DFT results

Q: What does r2SCAN meta-GGA give for BeAl$_{10}$O$_{16}$ in No. 160?
A: The energy above the lowest-energy combination of other phases is 35 meV atom⁻¹.

Task: estimate the r2SCAN meta-GGA result for Ca2LuInTe4 in Cmmm (remark: with spin-orbit coupling).
Answer: energy above the lowest-energy combination of other phases 31 meV atom⁻¹